Computed values

Within r2SCAN, Mo2AlB2 (P4/mbm) is found to have a ρ of 7.38 g/cm3, an energy relative to the most stable decomposition products of -2 meV per atom, a cohesion energy of 5.94 eV atom⁻¹ and an electronic density of states at the Fermi level N(EF) of 0.45 per eV per atom.
BaMnO3 (P4mm) was studied in r2SCAN+U, where its ρ equals 6.37 g/cm3, its energy relative to the most stable decomposition products equals 134 meV per atom and its electronic density of states at the Fermi level N(EF) equals 0.05 per eV per atom. In experiments on BaMnO3 (β, hexagonal, P63/mmc), the density is 6.11 g/cm³ (X-ray density).
Within r2SCAN+rVV10, ordered Cs0.25K0.75Se (C2) is found to have a ρ of 3.30 g/cm3, an energy relative to the most stable decomposition products of 40 meV per atom and a cohesion energy of 2.88 eV atom⁻¹.
Within r2SCAN, AsBaK (F-43m) is found to have a ρ of 3.51 g/cm3, an energy relative to the most stable decomposition products of 19 meV per atom and a cohesion energy of 2.89 eV atom⁻¹.
CuGaPt2 (P4/mmm) was studied in r2SCAN, where its ρ equals 15.56 g/cm3, its energy relative to the most stable decomposition products equals 6 meV per atom, its cohesion energy equals 5.04 eV atom⁻¹ and its electronic density of states at the Fermi level N(EF) equals 0.19 per eV per atom.
Within r2SCAN+rVV10, AsCeH (P63/mmc) is found to have a ρ of 6.98 g/cm3, an energy relative to the most stable decomposition products of 33 meV per atom and a cohesion energy of 4.36 eV atom⁻¹.
NiRuY2 (Pm-3m) was studied in r2SCAN, where its ρ equals 7.22 g/cm3, its energy relative to the most stable decomposition products equals 0 meV per atom, its cohesion energy equals 5.15 eV atom⁻¹ and its electronic density of states at the Fermi level N(EF) equals 0.29 per eV per atom.
Within r2SCAN, HfLaN2 (R-3m) is found to have a ρ of 10.02 g/cm3, an energy relative to the most stable decomposition products of -13 meV per atom, a cohesion energy of 6.74 eV atom⁻¹ and an electronic density of states at the Fermi level N(EF) of 0.27 per eV per atom.